Simulation summary

Au$_2$GeP$_2$ (C2/m) by r2SCAN -> reflectance (450 nm) 44 %, reflectance (550 nm) 43 %, reflectance (633 nm) 44 %, reflectance (650 nm) 44 %
Y$_8$Ge$_3$PTe$_4$ (R$\bar{3}$m) by r²SCAN+rVV10 -> reflectance (450 nm) 33 %, reflectance (550 nm) 35 %, reflectance (633 nm) 38 %, reflectance (650 nm) 38 %
Y$_2$CuGe$_3$ (Pmm2) by r2SCAN -> reflectance (450 nm) 48 %, reflectance (550 nm) 52 %, reflectance (633 nm) 56 %, reflectance (650 nm) 55 %
NiRu$_2$B$_2$ (P4/mbm) by r2SCAN -> reflectance (450 nm) 62 %, reflectance (550 nm) 66 %, reflectance (633 nm) 67 %, reflectance (650 nm) 67 %
ordered Hf$_{0.5}$Ti$_{0.5}$PdCuIn (P$\bar{4}$m2) by r2SCAN -> reflectance (450 nm) 38 %, reflectance (550 nm) 44 %, reflectance (633 nm) 46 %, reflectance (650 nm) 47 %
La$_4$RhPd$_3$ (Pmm2) by r2SCAN -> reflectance (450 nm) 44 %, reflectance (550 nm) 50 %, reflectance (633 nm) 52 %, reflectance (650 nm) 53 %
HfTaB$_3$ (Cmcm) by r2SCAN -> reflectance (450 nm) 48 %, reflectance (550 nm) 51 %, reflectance (633 nm) 53 %, reflectance (650 nm) 53 %
YZr$_3$Ir$_2$ (Pmc2$_1$) by r2SCAN -> reflectance (450 nm) 44 %, reflectance (550 nm) 47 %, reflectance (633 nm) 49 %, reflectance (650 nm) 49 %
β-CuSe by r2SCAN -> reflectance (450 nm) 23 %, reflectance (550 nm) 34 %, reflectance (633 nm) 26 %, reflectance (650 nm) 25 %
Zr$_2$PtGe$_2$ (P4/mbm) by r2SCAN -> reflectance (450 nm) 46 %, reflectance (550 nm) 47 %, reflectance (633 nm) 48 %, reflectance (650 nm) 48 %
YbPd$_2$SiP (I4mm) by r2SCAN -> reflectance (450 nm) 38 %, reflectance (550 nm) 45 %, reflectance (633 nm) 51 %, reflectance (650 nm) 51 %
La$_2$Ag$_2$In (P4/mbm) by r2SCAN -> reflectance (450 nm) 48 %, reflectance (550 nm) 52 %, reflectance (633 nm) 54 %, reflectance (650 nm) 54 %
Fr2NaI (P4/mmm) by r²SCAN+rVV10 -> reflectance (450 nm) 10 %, reflectance (550 nm) 31 %, reflectance (633 nm) 45 %, reflectance (650 nm) 48 %
Mg$_2$In$_6$Sn (P$\bar{1}$) by r2SCAN -> reflectance (450 nm) 84 %, reflectance (550 nm) 83 %, reflectance (633 nm) 84 %, reflectance (650 nm) 84 %
CaIrGe (P21/c) by r2SCAN -> reflectance (450 nm) 45 %, reflectance (550 nm) 43 %, reflectance (633 nm) 48 %, reflectance (650 nm) 49 %
RhPt8Ga6 (R-3) by r2SCAN -> reflectance (450 nm) 51 %, reflectance (550 nm) 55 %, reflectance (633 nm) 58 %, reflectance (650 nm) 59 %
YbGa2Se4 (Cccm) by r²SCAN+rVV10 -> reflectance (450 nm) 26 %, reflectance (550 nm) 24 %, reflectance (633 nm) 23 %, reflectance (650 nm) 23 %
Sr$_6$Rh$_2$Pt (P$\bar{3}$1m) by r2SCAN -> reflectance (450 nm) 40 %, reflectance (550 nm) 44 %, reflectance (633 nm) 51 %, reflectance (650 nm) 52 %
Sc$_3$Ru$_4$Al (Pmmm) by r2SCAN -> reflectance (450 nm) 43 %, reflectance (550 nm) 34 %, reflectance (633 nm) 42 %, reflectance (650 nm) 47 %
ZrFe$_4$Cu (F$\bar{4}$3m) by r2SCAN -> reflectance (450 nm) 51 %, reflectance (550 nm) 58 %, reflectance (633 nm) 60 %, reflectance (650 nm) 61 %
MgCo$_2$Al (P4/mmm) by r2SCAN -> reflectance (450 nm) 55 %, reflectance (550 nm) 55 %, reflectance (633 nm) 59 %, reflectance (650 nm) 58 %
NiRh5Ga4 (P4/mmm) by r2SCAN -> reflectance (450 nm) 53 %, reflectance (550 nm) 53 %, reflectance (633 nm) 55 %, reflectance (650 nm) 56 %
Zr$_3$Pd$_2$Al$_4$ (C2/m) by r2SCAN -> reflectance (450 nm) 45 %, reflectance (550 nm) 50 %, reflectance (633 nm) 53 %, reflectance (650 nm) 53 %
CaPdCuSi2 (I-4m2) by r2SCAN -> reflectance (450 nm) 36 %, reflectance (550 nm) 48 %, reflectance (633 nm) 62 %, reflectance (650 nm) 62 %